Calculated properties

Within harmonic transition-state theory on rev-vdW-DF2, the dissociation of adsorbed CH$_2$NCCH into adsorbed CHCNCH and H on the Al/Co-terminated CoAl(110) surface (remark: this method missed its lab check on barriers) is found to have a log10(k$_f$/s⁻¹) at 200 °C of 10.9, a log10(k$_f$/s⁻¹) at 300 °C of 11.4, a log10(k$_f$/s⁻¹) at 400 °C of 11.7, a log10 of the reverse reaction rate per site in s⁻¹ at unit coverages and 300 °C of 5.3 and a log10 of the reactive sticking coefficient at 300 °C of 0.0.
the reaction SiH2OC(CH3)(CHC(CH3)(O))* → acac* + SiH2* on Ni/Si-terminated NiSi(010) (axes b < a < c) (acac: acetylacetonate) was studied in harmonic transition-state theory on RPBE//rev-vdW-DF2, where its log10(k$_f$/s⁻¹) at 200 °C equals 12.1, its log10(k$_f$/s⁻¹) at 300 °C equals 12.2, its log10(k$_f$/s⁻¹) at 400 °C equals 12.3 and its log10 of the reverse reaction rate per site in s⁻¹ at unit coverages and 300 °C equals 6.1.
the dissociation of adsorbed AlHI$_2$ into adsorbed AlI$_2$ and H on the Al/Ni-terminated NiAl(110) surface was studied in harmonic transition-state theory on r2SCAN+rVV10//rev-vdW-DF2 (remark: the same calculation in rev-vdW-DF2 missed its lab check on barriers), where its log10(k$_f$/s⁻¹) at 200 °C equals 12.9, its log10(k$_f$/s⁻¹) at 300 °C equals 13.0, its log10(k$_f$/s⁻¹) at 400 °C equals 13.1, its log10 of the reverse reaction rate per site in s⁻¹ at unit coverages and 300 °C equals 11.3 and its log10 of the reactive sticking coefficient at 300 °C equals 0.0.
Within harmonic transition-state theory on RPBE//rev-vdW-DF2, the reaction RuF* → Ru* + F* on Ru(0001) precovered with 15.7 Si per nm² (1.02 nm² cell) (remark: the barrier may be too high, as the path starts above the reactants' lowest state; the saddle has no imaginary mode on a rigid slab; the layer is metastable; an earlier saddle may be higher) is found to have a log10(k$_f$/s⁻¹) at 200 °C of 5.3, a log10(k$_f$/s⁻¹) at 300 °C of 6.5, a log10(k$_f$/s⁻¹) at 400 °C of 7.4 and a log10 of the reverse reaction rate per site in s⁻¹ at unit coverages and 300 °C of 7.8.
Within harmonic transition-state theory on rev-vdW-DF2, PtCl(CO)* → PtCl* + CO* on Si-terminated PtSi(011) (lattice parameters b < a < c) (remark: this method missed its lab check on barriers) is found to have a log10(k$_f$/s⁻¹) at 200 °C of -1.1, a log10(k$_f$/s⁻¹) at 300 °C of 1.3, a log10(k$_f$/s⁻¹) at 400 °C of 3.1 and a log10 of the reverse reaction rate per site in s⁻¹ at unit coverages and 300 °C of 9.8.
the reaction HF* → F* + H* on Rh(111) precovered with 11.9 O per nm² (1.01 nm² cell) was studied in harmonic transition-state theory on rev-vdW-DF2 (remark: this method missed its lab check on clean surfaces' barriers), where its log10(k$_f$/s⁻¹) at 200 °C equals 1.3, its log10(k$_f$/s⁻¹) at 300 °C equals 3.1, its log10(k$_f$/s⁻¹) at 400 °C equals 4.3, its log10 of the reverse reaction rate per site in s⁻¹ at unit coverages and 300 °C equals 10.1 and its decadic logarithm of the reactive sticking coefficient at 300 °C in the absence of blocking by the layer equals -9.9.
the reaction Hf(N(CH3)2)(NH)* → Hf(N(CH3)2)N* + H* on Hf/N-terminated HfN(100) was studied in harmonic transition-state theory on optB88-vdW//rev-vdW-DF2 (remark: the same calculation in rev-vdW-DF2 missed its lab check on barriers; the program warned about an electronic state; the barrier may be too low, as DFT didn't follow the whole path), where its log10(k$_f$/s⁻¹) at 200 °C equals 1.1, its log10(k$_f$/s⁻¹) at 300 °C equals 3.2, its log10(k$_f$/s⁻¹) at 400 °C equals 4.6 and its log10 of the reverse reaction rate per site in s⁻¹ at unit coverages and 300 °C equals 6.0.
the surface reaction SiH$_2$(a) → SiH(a) + H(a) on the Si termination of HfSi(210) (unit cell axes b < c < a) was studied in harmonic transition-state theory on optB88-vdW//rev-vdW-DF2 (remark: the same calculation in rev-vdW-DF2 missed its lab check on barriers), where its log10(k$_f$/s⁻¹) at 200 °C equals 7.6, its log10(k$_f$/s⁻¹) at 300 °C equals 8.6, its log10(k$_f$/s⁻¹) at 400 °C equals 9.3 and its log10 of the reverse reaction rate per site in s⁻¹ at unit coverages and 300 °C equals 10.9.